Computed values

We ran DFT (PBEsol) on ZrGe₃ in Cmcm and found that its computed band gap is 0.00 eV.